formula, symmetry, theory, mean density of states in a window of roughly ±0.2 eV centred on EF [states/eV per atom], mean magnitude of the group velocity on the Fermi surface [10⁵ m/s]
hexagonal Al2Sc, P6/mmm, GGA-PBEsol, 0.390, 5.389